Computed values

* LaGdO2(10-14) (R-3m, rhombohedral): the study of adsorption in HSE06 (starting from r2SCAN's structures) adsorption energy of CO by HSE06 -0.98 eV
* C15 GdIr2(1 1 1), slab: large: RPBE adsorption energy of CO by RPBE -2.85 eV
* Tl3VSe4 (I-43m): r2SCAN+rVV10 density 7.05 g/cm³, energy above competing phases -47 meV/atom, cohesive energy 3.48 eV/atom
* AlSiP3 (Pnma, orthorhombic): r2SCAN+rVV10 density 2.79 g/cm³, energy above competing phases 4 meV/atom, cohesive energy 4.24 eV/atom
* fluorite CdF2 (Fm-3m, cubic): r2SCAN+rVV10 density 6.47 g/cm³, cohesive energy 3.56 eV/atom; vs experiment: density 6.33 g/cm³ (298 K), cohesive energy 3.32 eV per atom (heats of formation)
* Rh3BSb (P63/m): r2SCAN energy of formation -0.40 eV/atom
* La16RuPd31B32C16 (I-42m, tetragonal): r2SCAN density 7.93 g/cm³, energy above competing phases 26 meV/atom, cohesive energy 5.96 eV/atom, states at Fermi level 0.36 per eV per atom
* BiNi2BP2O10 (P21/m, monoclinic): r2SCAN+U bulk modulus 121 GPa